Calculated properties

Within r2SCAN+rVV10 on rescaled PBEsol geometries, atomic selenium adsorbed on the (111) surface of copper (Fm-3m, #225) (stepped (332) slab, no reconstruction, step type: B (close-packed, triangular microfacet), terrace width: 11.7 Å, coverage: 1 Se per 7.6 Å of step, site: step, Se–Cu bonds: 2 edge + 1 foot + 2 terrace) (remark: not checked against measurements) is found to have a ΔE vs. lowest-energy terrace site of -0.36 eV.